Ti2TaIr (P4/mmm), (110) surface, 8.7 Å film by v2-sregTM → workfunction 4.35 eV
ScTa₂Ga₄ (101) (I4/mmm), 8.4 Å thick film by GGA-PBEsol → workfunction 4.63 eV
RuNi₄ (110) (I4/m), 7.9 Å thick film by HSE06 hybrid DFT → workfunction 4.63 eV
Mg₄Au₃In (101̄0) (R3̄m), 5.4 Å thick film by HISS (remark: doubtful: the cells may differ in a second way, such as a distortion that only some of them made, so their differences needn't come from the stated change) → workfunction 4.05 eV
TiTaAl (101̄0) (P6₃/mmc), 3.9 Å thick film by r2SCAN+rVV10 → workfunction 3.95 eV
SrMgZnGa2 (I-4m2), (100) surface, 4.4 Å film by HSE12s (remark: doubtful) → workfunction 2.94 eV
Nb₃Pd₂ (101) (I4/mmm), 5.5 Å thick film by GGA-PBEsol → workfunction 4.40 eV
W₂Ga₂Al₇, slab cut parallel to the (010) plane, thickness ≈ 12 Å, indices referred to the ordered cell, Cd substituted for the outermost Ga by GGA-PBEsol → workfunction 3.60 eV
MnFe₂Ni₂ (0001) (R3̄m), 8.0 Å thick film by DFT-LDA → workfunction 4.92 eV
Cu₈Si (100) (I4/mmm), 15.0 Å thick film by HSE12 → workfunction 4.12 eV
ScPt2Si2 (P4/nmm), (100) surface, 5.8 Å film by r2SCAN+SOC → workfunction 4.56 eV
Hf₅VRu₄ (110) (P4/mmm), 4.5 Å thick film by HISS (remark: not the ground state; doubtful) → workfunction 3.92 eV
MgSn₅Te₆ (010) (C2/m), 6.6 Å thick film by HSE06 hybrid DFT → workfunction 4.45 eV
La₂Au₂Al (101) (P4/mbm), 10.8 Å thick film by HSE06 hybrid DFT → workfunction 2.81 eV
Ta₂W₉Mo, slab cut parallel to the (101̄0) plane, ~8 Å slab cut parallel to {211} of the cubic parent structure, with Co occupying the outermost W sites by HSE06 hybrid DFT (remark: doubtful) → workfunction 4.14 eV
Fe2Co3Pt4 (C2/m), (001) surface, 22.5 Å film by GGA-PBEsol → workfunction 4.62 eV
PdZrSb2, (100) film, about 8 Å thick (on the ordered crystal's own axes), with Bi for the outermost Sb by r2SCAN meta-GGA → workfunction 4.21 eV
Ge5Si3C2 (Imm2), (010) surface, 3.6 Å film by GGA-PBEsol → workfunction 4.36 eV
RhSb₃S₈ (R3̄m), atomically thin sheet, 2-layer-thick film by r2SCAN+D3(BJ) → workfunction 5.22 eV
BaPb3, (0001) film, about 14 Å thick, with Sb for the outermost Pb by r2SCAN+rVV10 → workfunction 3.45 eV
Ni3CuSn3 (Cm), (010) surface, 4.0 Å film by GGA-PBEsol → workfunction 4.62 eV
Mg₂RuSn (112̄0) (P6₃/mmc), 9.1 Å thick film by MS-B86bl → workfunction 4.03 eV
CoAg2Cu (R3m), (11-20) surface, 6.8 Å film by GGA-PBEsol → workfunction 4.38 eV
La₂Zn₃Al₆ (101̄0) (P6̄2m), 20.1 Å thick film by GGA-PBEsol → workfunction 3.76 eV
TiPtNiZn (100) (I4̄m2), 5.7 Å thick film by GGA-PBEsol → workfunction 4.44 eV
Ti2MnTe6, sheet by GGA-PBEsol → workfunction 4.70 eV
TiPo (P63/mmc), (11-20) surface, 7.4 Å film by r2SCAN+D3(BJ)+SOC → workfunction 3.90 eV
Sc₅Bi (100) (Cmmm), 6.7 Å thick film by r2SCAN meta-GGA → workfunction 3.20 eV
Hf₄CN (100) (I4₁md), 7.5 Å thick film by BEEF-vdW → workfunction 3.71 eV
AgZnGa (110) (I4mm), 12.2 Å thick film by PBEsol+D3(BJ) → workfunction 4.36 eV
LuPd₂Si (100) (Pnma), 10.7 Å thick film by r2SCAN meta-GGA → workfunction 4.51 eV
MnAlSi (001) (P4/nmm), 11.4 Å thick film by DFT-LDA → workfunction 4.77 eV